Within PW91, VNbCP (R3m) is found to have a DOS within ~0.2 eV of E_F of 0.577 states/eV per atom and a mean Fermi speed of 3.500 10⁵ m/s.

Within DFT-PBE, AgAlO2 (P63/mmc) is found to have a calculated direct band gap of 2.707 eV.

Within DFT-PBE, YAgSn (P63mc) is found to have a calculated band gap of 0.0 eV.

Within DFT-PBEsol, VTaSi₂ (P-6m2) is found to have a mean Fermi speed of 2.842 10⁵ m/s, a Drude plasma energy ħω_p averaged over directions of 3.588 eV, an in-plane Drude plasma frequency of 3.138 eV, a Drude ħω_p (c-axis component) of 4.352 eV, a ⟨ρλ⟩ (orientational average) of 14.14 10⁻¹⁶ Ω m² and a resistivity–mean free path product in the basal plane of 17.76 10⁻¹⁶ Ω m².